Calculated properties

## RuBr2Cl2 (Cmmm)
r2SCAN+rVV10 shifted to the HSE06 gap results
n<sub>a</sub>(589 nm): 3.26
refractive index for 589 nm light polarised parallel to the b-axis: 2.76
n (E ∥ c, λ = 589 nm): 3.04

## ZrRhAs (Pnma)
r²SCAN results
Fermi-level density of states: 0.073 per eV per atom

## rhombohedral Tl<sub>2</sub>PbMnO<sub>6</sub> (R3, #146)
r²SCAN results
formation energy: -1.16 eV/atom

## orthorhombic CaAgVO<sub>4</sub> (Pnma, #62)
r²SCAN results
EFG V<sub>zz</sub> (V): 0.38 ×10²¹ V/m²
V quadrupolar asymmetry parameter η<sub>Q</sub>: 0.51
magnitude of the V quadrupole coupling constant: 0.484 MHz
highest NQR transition frequency for V: 0.101 MHz

## trigonal Fr<sub>2</sub>PtF<sub>6</sub> (P-3m1, #164)
r2SCAN shifted to the HSE06 gap results
E<sub>onset</sub> (direct absorption, α = 1/μm): 5.07 eV
calculated optical absorption onset relative to E<sub>g</sub>: 0.13 eV
E<sub>onset</sub> (direct absorption, α = 10/μm): 7.21 eV
direct absorption coefficient at 589 nm: 0.00 per μm
ideal solar cell efficiency for a 0.5 μm thick absorber with direct absorption only: 0.0 %

## tetragonal Mn<sub>2</sub>Ni<sub>9</sub>Ga (P4/mmm, #123)
r²SCAN results
magnetic polarization J: 1.04 T
spin polarisation P(E<sub>F</sub>): -24 %

## Mn3Rh4Sn (I4/mmm)
r²SCAN results
mean Bader effective charge Q<sub>B</sub> of Mn: 0.84 e
mean Bader effective charge Q<sub>B</sub> of Rh: -0.80 e
mean Bader effective charge Q<sub>B</sub> of Sn: 0.68 e

## tetragonal Y<sub>2</sub>ScPt<sub>2</sub> (P4/mbm, #127)
r²SCAN results
interband ε<sub>2</sub> at 3 eV: 8.1
interband ε<sub>2</sub> at 5 eV: 8.2

## rhombohedral K<sub>2</sub>LiAlF<sub>6</sub> (R-3m, #166)
r²SCAN results
modulus of rigidity (G): 31.4 GPa
elastic modulus (E): 78.4 GPa
Poisson's coefficient ν: 0.25
mass per unit volume: 3.04 g/cm^3
inverse volume compressibility: 52.0 GPa
universal anisotropy index A^U: 0.16
measured: K2LiAlF6 (high-temperature form, P3m1): density 2.996 g/cm³ (single crystal, directly measured density)

## PrNdPm2N4 (P2/m)
r²SCAN results
shortest Pm–N distance: 2.56 angstrom
shortest Nd–N distance: 2.58 angstrom
shortest Pr–N distance: 2.59 angstrom

## monoclinic KAgBaCl<sub>4</sub> (P2<sub>1</sub>/m, #11)
r2SCAN+rVV10 results
average atomic basin volume of potassium from Bader analysis: 21.7 Å3
average atomic basin volume of silver from Bader analysis: 22.0 Å3
average atomic basin volume of barium from Bader analysis: 26.4 Å3
average atomic basin volume of chlorine from Bader analysis: 32.7 Å3

## monoclinic W<sub>2</sub>CuP<sub>3</sub> (C2/m, #12)
r²SCAN results
W 5d PDOS per atom integrated over occupied states: 5.2
W 5d-band center vs. E<sub>F</sub> (occupied states): -3.60 eV
Cu 3d PDOS per atom integrated over occupied states: 9.6
Cu 3d-band center vs. E<sub>F</sub> (occupied states): -4.17 eV
P 3p PDOS per atom integrated over occupied states: 3.6
P 3p-band center vs. E<sub>F</sub> (occupied states): -4.86 eV

## tetragonal LuPaO<sub>4</sub> (P4/mmm, #123)
r²SCAN results
Pa 5f PDOS per atom integrated over occupied states: 1.5
occupied Pa 5f band centre relative to the VBM: -2.26 eV
O 2p PDOS per atom integrated over occupied states: 4.7
occupied O 2p band centre relative to the VBM: -2.65 eV

## orthorhombic BaMgS<sub>2</sub> (Pnma, #62)
r2SCAN+rVV10 results
shortest Mg–S distance: 2.41 angstrom
shortest Ba–S distance: 3.19 angstrom

## rhombohedral calcium ruthenium trioxide (R-3, #148)
r²SCAN results
bulk modulus: 147 GPa

## tetragonal Rb<sub>2</sub>TlVOF<sub>5</sub> (I4mm, #107)
r2SCAN+U results
magnitude of the spin contribution to the vanadium magnetic moment in the presence of SOC: 0.75 Bohr magnetons
net spin moment with SOC: 1.00 μB per formula unit

## YGeSbO5 (Pbca)
r²SCAN results
Sb 5s PDOS per atom integrated over occupied states: 1.6
occupied Sb 5s band centre relative to the VBM: -5.91 eV
Sb 5p PDOS per atom integrated over occupied states: 1.5
occupied Sb 5p band centre relative to the VBM: -3.66 eV
O 2p PDOS per atom integrated over occupied states: 5.0
occupied O 2p band centre relative to the VBM: -3.01 eV

## rhombohedral V<sub>7</sub>Mo (R-3m, #166)
r²SCAN results
formation energy: -0.04 eV/atom

## Ta2IrTe6 (C2/m)
r2SCAN+rVV10 results
elastic tensor component C<sub>44</sub>: 47.9 GPa
elastic tensor component C<sub>55</sub>: 30.8 GPa
elastic tensor component C<sub>66</sub>: 18.3 GPa
elastic tensor component C<sub>15</sub>: 8.0 GPa
elastic tensor component C<sub>25</sub>: 4.2 GPa
elastic tensor component C<sub>35</sub>: 27.6 GPa

## rhombohedral La<sub>2</sub>Mg<sub>16</sub>Rh (R3m, #160)
r²SCAN results
La 5d PDOS per atom integrated over occupied states: 2.9
La 5d-band center vs. E<sub>F</sub> (occupied states): -1.26 eV
La 4f PDOS per atom integrated over occupied states: 0.1
La 4f-band center vs. E<sub>F</sub> (occupied states): -1.00 eV
Rh 4d PDOS per atom integrated over occupied states: 8.8
Rh 4d-band center vs. E<sub>F</sub> (occupied states): -1.79 eV

## monoclinic PaOAt<sub>3</sub> (C2/m, #12)
r2SCAN+rVV10 results
convex hull distance ΔE<sub>hull</sub>: 0.0 meV per atom
mass per unit volume: 7.96 g/cm^3
heat of formation with spin-orbit effects included: -1.661 eV/atom

## orthorhombic Sr<sub>4</sub>Rh<sub>3</sub>Zn (Pmm2, #25)
r²SCAN results
remark: metallic, and in good metals electrons carry most of the heat
bulk-to-shear modulus ratio: 2.13
longitudinal elastic wave velocity (v<sub>l</sub>): 3.52 km s⁻¹
v<sub>t</sub>: 1.89 km s⁻¹
average sound velocity: 2.11 km s⁻¹
Debye temp.: 207 K
κ<sub>L</sub>,min: 0.44 W/(m K)

## triclinic C<sub>6</sub>H<sub>9</sub>IS<sub>3</sub> (P-1, #2)
r2SCAN+rVV10 results
bulk modulus: 11 GPa

## monoclinic C<sub>11</sub>H<sub>14</sub>O<sub>3</sub>S<sub>2</sub> (P2<sub>1</sub>, #4)
r2SCAN+rVV10 results
convex hull distance ΔE<sub>hull</sub>: 166 meV per atom
cohesive energy E<sub>c</sub>: 4.65 eV/atom
mass per unit volume: 1.47 g/cm^3